Computed values

[GGA-PBEsol] ZrTiNbN3 (P3m1), +1.8% shear strain between [11-20] and [0001]: calculated energy band gap = 0.00 eV
[HSE] CrNbS4 (Cmmm), spins ferromagnetic: calculated energy band gap = 0.00 eV
[HSE03] Ga2In2PSb3 (Amm2) (remark: doubtful: the step to a band edge, which was taken from another method's bands, may not hold here): calculated energy band gap = 0.00 eV
[GGA-PBEsol] Sb4N3F3 (C2/m), at 12 GPa: calculated energy band gap = 0.00 eV
[r²SCAN] YAlBN3 (P3m1): calculated energy band gap = 1.95 eV
[HSE] titanium(IV) oxide (P42/nmc): calculated energy band gap = 3.98 eV; vs experiment: TiO2 (anatase, I41/amd): band gap = 3.3 eV (298 K, stated as direct)
[PBE+D3(BJ)] In2GeSiO7 (Cm), -2% biaxial strain in the (001) plane: calculated energy band gap = 2.67 eV
[HSEsol] lead zirconium oxide (P4mm): calculated energy band gap = 3.10 eV
[HSE06@PBE] Zn3BeMg2Te6 (P3m1): calculated energy band gap = 2.42 eV
[PBE+D3(BJ)] NbSSe (P3m1), +0.8% biaxial strain in the (0001) plane: calculated energy band gap = 0.00 eV
[GGA-PBEsol] SiGe7 (Amm2), +3.6% shear strain between [100] and [010] (remark: doubtful: so small a gap may close between the k-points): calculated energy band gap = 0.02 eV
[LDA] bismuth ruthenium oxide (Fd-3m), -1.5% biaxial strain in the (110) plane, other dimensions held: calculated energy band gap = 0.00 eV